First-principles data

Calculations on MgSr2As2 (space group Ibam) with r2SCAN+rVV10 yield a computed minimum direct band gap of 1.58 eV.